Calculations on Ni2CoTaSi5 (Imm2) with PET-OMat-S (machine-learned potential) yield a lowest zone-center optical phonon frequency (negative if imaginary) of 86.32 cm⁻¹.
With DFT (PBEsol), we obtain for PdCa4Se6 (R-3c) a lowest zone-center optical phonon frequency (negative if imaginary) of 23.98 cm⁻¹.
With DFT (PBEsol), we obtain for HgPb4S3Se2 (I4/mmm) a lowest zone-center optical phonon frequency (negative if imaginary) of -48.34 cm⁻¹, a reflectance at 589 nm of 52.74 %, a RI at 589 nm of 4.626, an extinction coefficient at 589 nm of 2.739, a RI at 193 nm of 1.068 and an extinction coefficient at 193 nm of 1.566.
With MACE-MPA-0 (machine-learned potential), we obtain for Fe4Ni3 (I4/mmm) a lowest zone-center optical phonon frequency (negative if imaginary) of 115.7 cm⁻¹.
With DFT (PBEsol), we obtain for Ni12AlAs3 (P4/mmm) a lowest zone-center optical phonon frequency (negative if imaginary) of 73.81 cm⁻¹.
Calculations on CrCu2SiSe4 (I-42m) with PET-OMat-S (machine-learned potential) yield a lowest zone-center optical phonon frequency (negative if imaginary) of 61.17 cm⁻¹.
Calculations on NiPdTi2Si4 (Pm) with PET-OMat-S (machine-learned potential) yield a lowest zone-center optical phonon frequency (negative if imaginary) of 121.0 cm⁻¹.
With PET-OMAD-S (machine-learned potential), we obtain for SnCoCuAg (Pmmm) (+4.5% shear, axes [010] and [100]) a lowest zone-center optical phonon frequency (negative if imaginary) of 81.89 cm⁻¹.
With DFT (PBEsol), we obtain for RuPd3Co2Si3 (Amm2) a lowest zone-center optical phonon frequency (negative if imaginary) of 83.94 cm⁻¹.
With PET-OMAD-S (machine-learned potential), we obtain for CdBe3S3Se (Pmm2) a lowest zone-center optical phonon frequency (negative if imaginary) of 67.76 cm⁻¹.
Calculations on AgSbO2 (R-3m) with SevenNet-l3i5 (machine-learned potential) yield a lowest zone-center optical phonon frequency (negative if imaginary) of -137.8 cm⁻¹.
Calculations on CaLa2O4 (Fd-3m) with MACE-MPA-0 (machine-learned potential) yield a lowest zone-center optical phonon frequency (negative if imaginary) of 57.75 cm⁻¹.
Calculations on As2STe2 (P2/m) with SevenNet-0+D3(BJ) (machine-learned potential) yield a lowest zone-center optical phonon frequency (negative if imaginary) of -50.22 cm⁻¹.
Calculations on Na2Ba2UO2S4 (P-1) with DFT (PBEsol) yield a lowest zone-center optical phonon frequency (negative if imaginary) of 62.66 cm⁻¹, a mean electronic dielectric constant ε_∞ of 5.284 and a n_∞ (orientational average) of 2.299.
Calculations on BaSiCl6 (Fm-3m) with DFT (PBEsol) yield a lowest zone-center optical phonon frequency (negative if imaginary) of -42.16 cm⁻¹, a mean electronic dielectric constant ε_∞ of 2.642, a n_∞ (orientational average) of 1.625 and a Δn (n_e − n_o) of 0.000.
With PET-OMat-S (machine-learned potential), we obtain for Pt2RhNiMg4Sb4 (I222) a lowest zone-center optical phonon frequency (negative if imaginary) of 40.14 cm⁻¹.
Calculations on Sr2Pd2Ag (C2/c) with r2SCAN meta-GGA yield a lowest zone-center optical phonon frequency (negative if imaginary) of 61.31 cm⁻¹.
Calculations on Pb2NiO3F (P4/nmm) with DFT (PBEsol) (remark: doubtful) yield a lowest zone-center optical phonon frequency (negative if imaginary) of -60.78 cm⁻¹.
Calculations on In3Zn5La2 (P-4m2) with DFT (PBEsol) yield a lowest zone-center optical phonon frequency (negative if imaginary) of 30.03 cm⁻¹.
Calculations on Sr2OPo (P4/nmm) with PET-MAD-S 1.6 (machine-learned potential) yield a lowest zone-center optical phonon frequency (negative if imaginary) of 38.36 cm⁻¹.
Calculations on Y6IrTeSe (P-62c) with PET-MAD-S 1.6 (machine-learned potential) yield a lowest zone-center optical phonon frequency (negative if imaginary) of -26.16 cm⁻¹.
Calculations on Hf2Sn (I4/mcm) with PET-OMAD-S (machine-learned potential) yield a lowest zone-center optical phonon frequency (negative if imaginary) of 43.26 cm⁻¹.
With DFT (PBEsol), we obtain for ordered ScSe0.2S0.8 (Immm) a lowest zone-center optical phonon frequency (negative if imaginary) of 82.43 cm⁻¹.
Calculations on C6H4ClNO2 (P1) (pressurized to 6 GPa) with rVV10 yield a lowest zone-center optical phonon frequency (negative if imaginary) of 97.44 cm⁻¹.